gaseous RuI4, name: ruthenium tetraiodide; PBE0-D3(BJ)//ωB97X-D3(BJ) (remark: not checked against measurements); vertical ionization energy: 8.13 eV; adiabatic IE: 8.20 eV
2H-molybdenum disulphide, La substitutional on Mo (LaMo), in the growth that favours it most, with chemical potentials relative to the elements of -5.71 eV for La and -2.15 eV for Mo; r²SCAN+rVV10 with HSE06 band edges (remark: not converged with the cell's size; not checked against measurements); defect formation energy at the valence band maximum (q = 0): 5.89 eV; defect formation energy at the valence band maximum (q = -1): 6.31 eV; defect formation energy at the valence band maximum (q = -2): 7.04 eV; ΔH_f (E_F = E_VBM + E_g/2): 5.56 eV
cubic diamond (carbon), As–vacancy pair (VC–AsC), in its lowest form at each charge; r2SCAN; acceptor ionization energy (0/-): 0.98 eV; ∂(ε(0/-1) − E_VBM)/∂P: -1 meV/GPa; pressure dependence of the (0/-1) level depth below E_C, d(E_C − E_T)/dP: 6 meV/GPa
a-In–Ga–Zn–O with cation ratio In:Ga:Zn = 3:2:1, O atom (bonded to 3 In and 1 Ga; 3.03 Å from the defect) at interstitial H (charge +1; as a hydroxyl; nearest metals In at 2.6 Å, Ga at 2.6 Å, In at 2.8 Å, In at 3.1 Å and In at 3.1 Å); HSE06 on r²SCAN geometries (remark: such values missed their lab check; a learned potential made the glass; includes a lasting rearrangement of the glass); ¹⁷O quadrupolar coupling constant C_Q: -2.84 MHz
Ga in Cmce, r2SCAN structure, axes a < c < b; HSE06 + Boltzmann transport with a constant mean free path (remark: not checked against measurements); orbital contribution to the transverse MR ratio (3-axis avg., B·λ = 100 T·nm): 4.5 %; orbital contribution to the transverse MR ratio (3-axis avg., B·λ = 1000 T·nm): 74 %; orbital contribution to the longitudinal magnetoresistance at Bλ = 100 T nm, averaged over x, y and z: 1.8 %; orbital contribution to the longitudinal magnetoresistance at Bλ = 1000 T nm, averaged over x, y and z: 30 %
the reactant complex of the gas-phase reaction Mo(CO)5 + SiH3NHSiH3 → MoH(N(SiH3)2)(CO)5, singlet; second reactant: a molecular model of an imide bridge; surface modeled: silicon nitride; ωB97X-D3(BJ); entropy difference ΔS vs. free reactants (298 K, 1 bar): -193.5 J/(mol K); Σq_Hirshfeld (atoms of reactant 1): -0.11 e
transition-state structure for vapor-phase formation of Si(CH3)3(OSiH3) and HCl from SiCl(CH3)3 and SiH3OH, singlet path; second reactant: a molecular model of a lone silanol, in its smallest model; surface modeled: silica; ωB97X-D3(BJ); forming H–Cl bond length: 2.00 Å; Mayer bond order of the developing hydrogen–chlorine bond: 0.16
MoF6 on O-precovered Ru(0001) (quarter monolayer, hcp hollows, 2×2 periodicity), coverage 0.99 per nm², intact; vdW-DF2 (remark: not checked against measurements; partly dissociated, with a bond stretched by over 18%); adsorption energy (negative if bound): -0.46 eV
gaseous RhCl(OH), name: chloro(hydroxo)rhodium; ωB97M-V//ωB97X-D3(BJ) (remark: the doublet is spin-contaminated, so the true gap may differ much); electronic spin-state splitting E_doublet − E_quartet: 0.36 eV
wurtzite AlN with C and O substituting for 4.17% and 4.17% of the anions, respectively, stress-free, Al48C2N44O2 cell; r²SCAN+rVV10; CN_eff(Al): 4.0; average length of bonds to Al: 1.892 Å; CN_eff(N): 4.0; average length of bonds to N: 1.890 Å; CN_eff(O): 3.9; average length of bonds to O: 1.949 Å
hydroxylated m-ZrO2(-111), bridging OH coverage 4.5 nm⁻², full inhibitor layer of trimethoxy(propyl)silane (bound by Si(nPr)(OMe)3 + H* → SiC5H13O2* + CH4O), 1.33 nm² cell, 2.3 molecules per nm²; r²SCAN+rVV10 (remark: sensitive to the site); mean Si–O bond distance between adsorbate and surface: 1.73 Å; mean O–Zr bond distance between adsorbate and surface: 2.33 Å; mean Q_Bader of a molecule's largest adsorbed fragment: 0.87 e; change in the surface-normal dipole moment per cell compared with the uninhibited surface, positive if its positive end is on the vacuum side: 0.27 e Å
vacant O site near the boundary between non-crystalline HfO2 and non-crystalline In3GaZn2O8, 0.0 Å into the amorphous HfO2 from interface 2; r2SCAN (remark: one site in one model; shallow levels aren't counted; includes a wider rearrangement of the stack; a lower structure may be missing); thermodynamically stable charge state for all Fermi levels in the gap of amorphous In3GaZn2O8: 2 e
amorphous HfO2 MIM capacitor with W(110) electrodes, O atom (bonded to 3 Hf at 2.04 to 2.27 Å; 3.5 Å into the amorphous HfO2 from the electrode's outer plane) in a stack; PBEsol ΔSCF on r²SCAN geometries (remark: atoms' shifts narrowly missed their lab check; one small model of the interface; the stack has a lower, rebuilt form; the shift's zero is unsure by a few tenths of an eV); O 1s CLS vs. mean BE in a-HfO2 at 3–5.5 Å from the metal: 0.17 eV; O 1s ΔBE (initial state only, vs. the a-HfO2 average taken 3–5.5 Å from the metal): 0.42 eV; final-state contribution to the O 1s core-level shift relative to the mean line in amorphous HfO2 3 to 5.5 Å from the metal: -0.25 eV
Mo in Im-3m, Mo vacancy; r2SCAN (remark: this method missed its lab check on diffusion in compounds, but not in pure metals); formation energy E_f: 3.12 eV
a-In–Ga–Zn–O with cation ratio In:Ga:Zn = 5:1:6, In atom (bonded to 5 O; to 4 O without the defect; 3.44 Å from the defect) at interstitial H (charge -1; as H on metal; nearest metals Zn at 1.7 Å, Zn at 1.7 Å, Ga at 2.8 Å, Zn at 3.0 Å and In at 3.1 Å); r2SCAN (remark: such values missed their lab check, which had only other elements; a learned potential made the glass; usually not the lowest form at this charge); ¹¹⁵In quadrupolar coupling constant C_Q: 265 MHz; η (EFG): 0.20
gaseous NbCl3, name: niobium trichloride; ωB97M-V//ωB97X-D3(BJ); weight of Nb-centered 4d orbitals in the relaxed anion's excess-electron orbital: 82 %; weight of Cl-centered 3p orbitals in the relaxed anion's excess-electron orbital: 13 %; proportion of the added electron's orbital lying outside the occupied shells of the free atoms at the optimized anion geometry: 4 %; √⟨r²⟩ of the excess-electron orbital at the anion's equilibrium structure: 1.5 Å
gaseous FeCp(SiH3)(CO)2, name: dicarbonyl(cyclopentadienyl)(silyl)iron; ωB97M-V//ωB97X-D3(BJ) (remark: not checked against measurements); vertical ionization energy: 7.97 eV; adiabatic electron affinity (EA_a): 0.50 eV; VDE of the anion: 1.01 eV
N on O's site in amorphous InGaZnO4 (cooled at 3 K/ps), at an O site originally bonded to Ga at 1.89 Å, Ga at 1.89 Å, Ga at 1.92 Å; HSE06 (relaxed in HSE06) (remark: a learned potential made the glass; not checked against measurements, and a related check on crystals missed; one site in one model); reaction energy ΔE for V_O (charge 0) + ½N2 → filled site (charge -1) with E_F at the conduction band minimum (negative if favourable): -0.18 eV; reaction energy ΔE for V_O (charge +2) + ½N2 → filled site (charge -1) with E_F at the conduction band minimum (negative if favourable): 1.32 eV
stack of amorphous SiO2 on rutile SnO2(101), interface 2; HSE06 (remark: one small model of the interface; this method missed its lab check); valence band offset (VBM of rutile SnO2 less that of amorphous SiO2): 0.35 eV; conduction band offset (CBM of amorphous SiO2 less that of rutile SnO2): 4.26 eV
a-SiO2 with a surface OH coverage of 4.1 per nm², reaction O-[C3H9Si]* + MoO2Cl2 → O-MoOCl2(O[C3H9Si])* at a full inhibitor layer of (dimethylamino)trimethylsilane (bound by SiMe3(NMe2) + H* → SiC3H9* + C2H7N; 2.8 per nm²), 1.45 nm² cell, gas at 10 Pa; transition-state theory on HSE06-D3(BJ)//r²SCAN+rVV10 (remark: not checked against measurements; an unconfirmed saddle; one patch of a glass that a learned potential made; the slab has a lower form; with estimated vibrations); decadic logarithm of the rate coefficient in s⁻¹ for reaction out of the adsorbed state at 400 °C: 0.0
(0001) surface of β-Si3N4 terminated by OH (6.0 nm⁻²) and NH (6.0 nm⁻²), etch step (*N)2(*NH)Si(OH) + HCl(g) → (*N)2(*NH)SiCl + H2O(g) (HCl replacing OH), 1.50 nm² cell; HSE06-D3(BJ)//r²SCAN+rVV10 with a ωB97M-V cluster correction (remark: r2SCAN+rVV10 missed its lab check on barriers; a lower path may exist; the surface is metastable, as it has a lower form); energy barrier from the adsorbed reactants to the transition state: 1.86 eV; relative TS energy (separated reactants = 0): 1.56 eV; activation energy of the reverse reaction starting from the adsorbed products: 1.70 eV
gaseous RuCl3Br, name: bromotrichlororuthenium; r²SCAN-D4//ωB97X-D3(BJ) (remark: a ground state's spin is unsure); E(triplet) − E(singlet): 0.17 eV; electronic energy of the quintet relative to the singlet: -0.02 eV
penetration of atomic hydrogen into the silicon-terminated (111) surface of C54-phase TiSi2, axes a < b < c, the most weakly bound atom of an adsorbed layer of 10.3 H atoms/nm² (7 per cell), with the others left on the surface, from its most stable site on the surface to that up to 2.15 Å deep, no tunneling; RPBE + harmonic transition-state theory on rescaled rev-vdW-DF2 geometries and vibrations (remark: not checked against measurements; the clean surface is partly reconstructed; the shallow and deep sites lie at nearly one depth; the layer reconstructs the surface, and other reconstructions may be lower); decadic logarithm of the 200 °C rate coefficient in s⁻¹: 1.7; decadic logarithm of the 300 °C rate coefficient in s⁻¹: 3.7; decadic logarithm of the 400 °C rate coefficient in s⁻¹: 5.1
neutral complex [TiO(H2PO4)2(H2O)3] in water, octahedral, singlet, ligand bound by 2 phosphoryl O, protonated at phosphoryl O ×4; ligand, in any protonation state: phosphate; B3LYP-D4/C-PCM with 12 explicit outer waters; mean length of the Ti–O bonds to the ligand's phosphoryl donors: 1.973 Å; average Ti–O distance to the oxo ligands: 1.655 Å; mean Ti–O(aqua) distance: 2.157 Å; number of H-bonds donated to outer-shell waters: 8; number of hydrogen bonds accepted from outer-sphere water molecules: 6